Crystal; Space group; Theory; Result
Ag4Au2Sn; C2/m, #12; r2SCAN; "plasma frequency 5.90 eV; rms Fermi velocity 10.5 ×10⁵ m/s; resistivity times mean free path 16.0 ×10⁻¹⁶ Ω m²; lowest plasma frequency 4.97 eV; highest plasma frequency 6.62 eV; resistivity times mean free path along best axis 12.9 ×10⁻¹⁶ Ω m²"
MgMnGa; P2_1/m, #11; r2SCAN; "plasma frequency 3.24 eV; rms Fermi velocity 5.00 ×10⁵ m/s; resistivity times mean free path 25.2 ×10⁻¹⁶ Ω m²; lowest plasma frequency 2.37 eV; highest plasma frequency 3.83 eV; resistivity times mean free path along best axis 19.6 ×10⁻¹⁶ Ω m²"
Pt3In8Ga; Pm-3m, #221; r2SCAN; "plasma frequency 5.94 eV; rms Fermi velocity 9.56 ×10⁵ m/s; resistivity times mean free path 14.0 ×10⁻¹⁶ Ω m²"
MgPd9Bi2; P4/mmm; r2SCAN; "plasma frequency 2.24 eV; rms Fermi velocity 4.03 ×10⁵ m/s; resistivity times mean free path 44.6 ×10⁻¹⁶ Ω m²; lowest plasma frequency 2.19 eV; highest plasma frequency 2.33 eV; resistivity times mean free path along best axis 41.9 ×10⁻¹⁶ Ω m²"
Zr3AuIn2; P4/mmm, #123; r2SCAN; "plasma frequency 4.35 eV; rms Fermi velocity 4.86 ×10⁵ m/s; resistivity times mean free path 13.4 ×10⁻¹⁶ Ω m²; lowest plasma frequency 3.70 eV; highest plasma frequency 4.64 eV; resistivity times mean free path along best axis 11.6 ×10⁻¹⁶ Ω m²"
SrAg6Ge2; P4/mmm; r2SCAN; "plasma frequency 5.32 eV; rms Fermi velocity 8.95 ×10⁵ m/s; resistivity times mean free path 16.2 ×10⁻¹⁶ Ω m²; lowest plasma frequency 5.28 eV; highest plasma frequency 5.39 eV; resistivity times mean free path along best axis 15.9 ×10⁻¹⁶ Ω m²"
BaAu2In2; Pnma, #62; r2SCAN; "plasma frequency 3.54 eV; rms Fermi velocity 4.73 ×10⁵ m/s; resistivity times mean free path 20.2 ×10⁻¹⁶ Ω m²; lowest plasma frequency 2.92 eV; highest plasma frequency 4.36 eV; resistivity times mean free path along best axis 13.6 ×10⁻¹⁶ Ω m²"
Cu8Zn2Ga; Immm; r2SCAN; "plasma frequency 7.67 eV; rms Fermi velocity 9.58 ×10⁵ m/s; resistivity times mean free path 8.32 ×10⁻¹⁶ Ω m²; lowest plasma frequency 7.40 eV; highest plasma frequency 7.89 eV; resistivity times mean free path along best axis 7.99 ×10⁻¹⁶ Ω m²"
HfZrMnRh; F-43m, #216; r2SCAN; "plasma frequency 2.72 eV; rms Fermi velocity 3.97 ×10⁵ m/s; resistivity times mean free path 28.4 ×10⁻¹⁶ Ω m²"
Nb2Au3; I4/mmm; r2SCAN; "plasma frequency 6.27 eV; rms Fermi velocity 6.32 ×10⁵ m/s; resistivity times mean free path 8.43 ×10⁻¹⁶ Ω m²; lowest plasma frequency 4.50 eV; highest plasma frequency 6.98 eV; resistivity times mean free path along best axis 6.77 ×10⁻¹⁶ Ω m²"
Y3Pd3Ga8; C2/m; r2SCAN; "plasma frequency 3.30 eV; rms Fermi velocity 4.94 ×10⁵ m/s; resistivity times mean free path 24.1 ×10⁻¹⁶ Ω m²; lowest plasma frequency 2.51 eV; highest plasma frequency 4.27 eV; resistivity times mean free path along best axis 14.9 ×10⁻¹⁶ Ω m²"
Sr2In3Bi2; C2/m, #12; r2SCAN+rVV10; "plasma frequency 3.82 eV; rms Fermi velocity 6.55 ×10⁵ m/s; resistivity times mean free path 24.7 ×10⁻¹⁶ Ω m²; lowest plasma frequency 2.30 eV; highest plasma frequency 4.74 eV; resistivity times mean free path along best axis 17.4 ×10⁻¹⁶ Ω m²"
Ca3Ir3Si8; F-43m, #216; r2SCAN; "plasma frequency 1.45 eV; rms Fermi velocity 2.22 ×10⁵ m/s; resistivity times mean free path 55.5 ×10⁻¹⁶ Ω m²; spin polarisation of current 10 %"
Sc2ZrRu5Si2; P4/mbm, #127; r2SCAN; "plasma frequency 3.57 eV; rms Fermi velocity 3.45 ×10⁵ m/s; resistivity times mean free path 14.4 ×10⁻¹⁶ Ω m²; lowest plasma frequency 3.21 eV; highest plasma frequency 4.20 eV; resistivity times mean free path along best axis 10.8 ×10⁻¹⁶ Ω m²"
LaScIr; Pnma, #62; r2SCAN; "plasma frequency 2.80 eV; rms Fermi velocity 2.69 ×10⁵ m/s; resistivity times mean free path 18.6 ×10⁻¹⁶ Ω m²; lowest plasma frequency 2.52 eV; highest plasma frequency 3.10 eV; resistivity times mean free path along best axis 15.4 ×10⁻¹⁶ Ω m²"
Cu6Al5; Cmmm; r2SCAN; "plasma frequency 6.25 eV; rms Fermi velocity 10.3 ×10⁵ m/s; resistivity times mean free path 13.5 ×10⁻¹⁶ Ω m²; lowest plasma frequency 5.89 eV; highest plasma frequency 6.88 eV; resistivity times mean free path along best axis 10.9 ×10⁻¹⁶ Ω m²"
CaAg8In4; I4/mmm, #139; r2SCAN; "plasma frequency 5.36 eV; rms Fermi velocity 8.93 ×10⁵ m/s; resistivity times mean free path 16.4 ×10⁻¹⁶ Ω m²; lowest plasma frequency 4.92 eV; highest plasma frequency 6.15 eV; resistivity times mean free path along best axis 12.6 ×10⁻¹⁶ Ω m²"
Sr2ZnAl4Si3; P-4m2; r2SCAN; "plasma frequency 5.13 eV; rms Fermi velocity 9.65 ×10⁵ m/s; resistivity times mean free path 19.1 ×10⁻¹⁶ Ω m²; lowest plasma frequency 1.62 eV; highest plasma frequency 6.17 eV; resistivity times mean free path along best axis 13.5 ×10⁻¹⁶ Ω m²"
Y3InTe; P2_1/m, #11; r2SCAN+rVV10; "plasma frequency 2.13 eV; rms Fermi velocity 3.06 ×10⁵ m/s; resistivity times mean free path 35.1 ×10⁻¹⁶ Ω m²; lowest plasma frequency 1.51 eV; highest plasma frequency 2.53 eV; resistivity times mean free path along best axis 24.8 ×10⁻¹⁶ Ω m²"
In5Ga5Bi; P-6m2; r2SCAN; "plasma frequency 6.05 eV; rms Fermi velocity 9.68 ×10⁵ m/s; resistivity times mean free path 14.1 ×10⁻¹⁶ Ω m²; lowest plasma frequency 4.74 eV; highest plasma frequency 6.60 eV; resistivity times mean free path along best axis 12.4 ×10⁻¹⁶ Ω m²"
CaAsI; P2_1/m, #11; r2SCAN+rVV10; "plasma frequency 1.00 eV; rms Fermi velocity 4.05 ×10⁵ m/s; resistivity times mean free path 351 ×10⁻¹⁶ Ω m²; lowest plasma frequency 0.07 eV; highest plasma frequency 1.55 eV; resistivity times mean free path along best axis 167 ×10⁻¹⁶ Ω m²"
Mg2MnPd3; C2/m; r2SCAN; "plasma frequency 4.19 eV; rms Fermi velocity 5.93 ×10⁵ m/s; resistivity times mean free path 18.2 ×10⁻¹⁶ Ω m²; lowest plasma frequency 3.72 eV; highest plasma frequency 4.68 eV; resistivity times mean free path along best axis 15.2 ×10⁻¹⁶ Ω m²"
La3Ni2Au4; C2/m; r2SCAN; "plasma frequency 3.69 eV; rms Fermi velocity 4.08 ×10⁵ m/s; resistivity times mean free path 15.9 ×10⁻¹⁶ Ω m²; lowest plasma frequency 3.41 eV; highest plasma frequency 4.01 eV; resistivity times mean free path along best axis 13.8 ×10⁻¹⁶ Ω m²"
PdPtIn2; Fm-3m, #225; r2SCAN; "plasma frequency 7.82 eV; rms Fermi velocity 11.5 ×10⁵ m/s; resistivity times mean free path 9.34 ×10⁻¹⁶ Ω m²"